DFT results

According to PBE+U, TlCrVO5 (Pmn21) has a lattice constant a of 3.856 Å, a lattice constant b of 7.198 Å and a lattice constant c of 10.64 Å.